Computed values

crystal & case & functional & B-Si bond length of the newly formed bond in the product [Å] \\
\hline
Si(111)-Cl surface & reaction BH3(g) + Cl* → BH2* + HCl(g) (exchange with a surface group; the two bonds swap partners) at a surface Si atom, surface cell area 1.15 nm² & r²SCAN+rVV10 & 2.01 \\